Simulation summary

When ZnAu$_2$ [I4/mmm] is calculated with r²SCAN, the B$_0$ is 140 GPa.

When Ni5Sb [I4/mmm] (no spin) is calculated with r2SCAN+rVV10, the volume is 12.6 Å3/atom.

We ran RPA, on RPBE's structures on PdCoSb$_2$ (10-10) [P-3m1] and found that its RPA adsorption energy of CO is -1.09 eV.

When HfCuKTe$_3$ [Cmcm] is calculated with r2SCAN+rVV10, the D$_{calc}$ is 6.43 g/cm3, the ΔE vs. competing phases is 5 meV atom⁻¹ and the energy of cohesion is 4.11 eV atom⁻¹.